First-principles data

Within DFT-HSE06, V3B2 (101) (P4/mbm) (5.3 Å film) is found to have a work function Φ of 3.79 eV.
Within DFT-PBEsol, NiNbO4 (001) (C2/m) (12.2 Å film) (remark: doubtful) is found to have a work function Φ of 6.14 eV.